First-principles data

Q: What does harmonic transition-state theory on optB88-vdW//rev-vdW-DF2 give for Zn(C₂H₅)₂(ads) → Zn(C₂H₅)(ads) + C₂H₅(ads) on Cl-covered Ir(111), initial Cl coverage 6.8 atoms nm⁻² (slab area 1.03 × 10⁻¹⁴ cm² per cell) (remark: the same calculation in rev-vdW-DF2 missed its lab check on clean surfaces' barriers; an adsorbed state may be short-lived; it may split as it lands; the saddle is mainly another motion than the bond's breaking; may be too fast, as any rise to the separated fragments isn't counted)?
A: The log10 of the forward rate constant in s⁻¹ (200 °C) is 11.9, the log10 of the forward rate constant in s⁻¹ (300 °C) is 11.9 and the log10 of the forward rate constant in s⁻¹ (400 °C) is 11.9.

Q: What does harmonic transition-state theory on rev-vdW-DF2 give for CH₃OH* dissociation into CH₂OH* + H* on the Rh(111) surface at an acac coverage of 1.9 nm⁻² (1.57 nm² cell, acac: acetylacetonate) (remark: this method missed its lab check on clean surfaces' barriers; the barrier may be too high, as the path starts above the reactants' lowest state)?
A: The log10 of the forward rate constant in s⁻¹ (200 °C) is 6.4, the log10 of the forward rate constant in s⁻¹ (300 °C) is 7.5, the log10 of the forward rate constant in s⁻¹ (400 °C) is 8.3 and the log10 of the backward rate constant in s⁻¹ (300 °C, per site at unit coverages) is 8.9.

Task: estimate the harmonic transition-state theory on rev-vdW-DF2 result for the reaction Ru(hfac)2(CO)2* → Ru(CF3C(O)CC(CF3)O)(hfac)(CO)2* + H* on Ru(0001) precovered with 3.8 CO per nm² (1.59 nm² cell, hfac: hexafluoroacetylacetonate) (remark: this method missed its lab check on clean surfaces' barriers; the barrier may be too high, as the path starts above the reactants' lowest state; may be too fast, as any rise to the separated fragments isn't counted).
Answer: log10 of the forward rate constant in s⁻¹ (200 °C) 2.4, log10 of the forward rate constant in s⁻¹ (300 °C) 4.1 and log10 of the forward rate constant in s⁻¹ (400 °C) 5.4